First-principles data

Q: What does r²SCAN+rVV10 on r²SCAN geometries give for an excess Ir atom dissolved in methylated organosilicate (SiCOH), one –CH3 per Si (charge state 0, averaged over cells) (remark: not checked against measurements; the glass is a bond-switching model; a saddle is unconfirmed)?
A: The E<sub>m</sub> (10 Å, from lowest-energy site) is 2.38 eV.

Task: estimate the LC-ωPBE-D3(BJ)/SMD//B3LYP-D4 result for the Si etch reaction in which OH⁻(aq) accompanied by N(CH<sub>3</sub>)<sub>4</sub>⁺(aq) cleaves the Si-Si bond of the model cluster SiH(SiH<sub>3</sub>)(OH)-SiH<sub>3</sub> (extra explicit H2O: 3, etchant: 1 mol/L, preassociated, mechanism: associative) (remark: this method missed its lab check).
Answer: ΔG(separated reactants → reactant complex) at 25 °C -18.5 kJ/mol, ΔG‡(TS1) vs. separated reactants (Si–O formation + H transfer, 25 °C) 34.7 kJ/mol, Gibbs free energy of the first intermediate (adduct) relative to the separated reactants at 25 °C 11.0 kJ/mol, Gibbs free energy of TS2 (Si–Si bond cleavage) relative to the separated reactants at 25 °C 26.5 kJ/mol, second-intermediate free energy referenced to the free reactants (bond broken, entering group bonded to the centre, 25 °C) 5.5 kJ/mol and Gibbs free energy change at 25 °C from the isolated reactants to the third transition state (transfer of hydrogen) 4.3 kJ/mol

Task: estimate the HSE06 (partly with r²SCAN force constants) + T-matrix result for the Si interstitial in cubic boron monophosphide (in the q = +2 charge state) (remark: not checked against measurements; from a small supercell, whose images affect the defect strongly; the force constants are rough).
Answer: lowest resonant phonon-scattering frequency, sharp or broad, from the scattering phase shifts 6.0 THz

Task: estimate the DD-r²SCAN result for Ti-site Ge in anatase titanium(IV) oxide [No. 141] (spin state with total moment 1 μB for defect charge +1 and 0 μB for defect charge 0) (remark: such barriers missed their lab check, and real ones can be far lower).
Answer: classical barrier to electron trapping by the defect in charge state +1, from configuration-coordinate curves 0.47 eV

Task: estimate the DD-PBE0 on HSE06 geometries result for the Al–B complex (Al<sub>Si</sub>–B<sub>C</sub>) in 4H-carborundum (4H polytype, charge -1, spin 1/2, on the hexagonal site of Si and the quasi-cubic site of C, about Cs symmetry, nucleus: C with 4 Si at 1.87 to 1.91 Å, 2.98 Å from the atom with the most spin, mean of 2 alike).
Answer: ¹³C isotropic hyperfine parameter a<sub>iso</sub> 15.5 MHz, ¹³C anisotropic hyperfine parameter b (A∥ = a + 2b) 5.65 MHz and Voronoi atomic spin population ρ 0.052 electrons

Q: What does transition-state theory on rev-vdW-DF2//r²SCAN+rVV10 give for the reaction N-H* + Sn(NMe2)4 → N-Sn(NMe2)3* + HNMe2 (first ligand exchange) on NH<sub>2</sub>- and H-passivated Si(100)-2×1 with one of each per dimer, lined up on opposite sides of the dimer row (lateral cell size 1.18 nm²) (remark: r2SCAN+rVV10 missed its lab check on barriers)?
A: The log10 surface reaction rate constant (s⁻¹, from the adsorbed state, 100 °C) is 7.4, the log10 surface reaction rate constant (s⁻¹, from the adsorbed state, 200 °C) is 8.5, the log10 surface reaction rate constant (s⁻¹, from the adsorbed state, 300 °C) is 9.2 and the log10 surface reaction rate constant (s⁻¹, from the adsorbed state, 400 °C) is 9.7.

Task: estimate the ωB97M-V/SMD//B3LYP-D4 result for the transition state in the aqueous cleavage of the Ta-O bond of TaO(OH)2-OTaO(OH)2 (a cluster model of Ta2O5) by water (2 further explicit waters, in pure water, hydrolysis; at this point: Ta-O breaks).
Answer: Wiberg index of the scissile Ta–O bond to the leaving group 0.06, charge of the central Ta in Knizia's intrinsic atomic orbital scheme 2.01 e and IAO charge on the leaving O -0.81 e

Q: What does HSE06 give for the N–Zn complex (N<sub>O</sub>–Zn<sub>Al</sub>) in sapphire (aluminum(III) oxide) (charge +1, spin 1/2, about C1 symmetry, nucleus: O with 1 N at 1.42 Å, 1 Zn at 1.97 Å and 2 Al at 1.99 to 2.16 Å, 1.42 Å from the atom with the most spin) (remark: this charge is never the stable one)?
A: The site-projected net spin of p character (PAW sphere) is 0.090 electrons.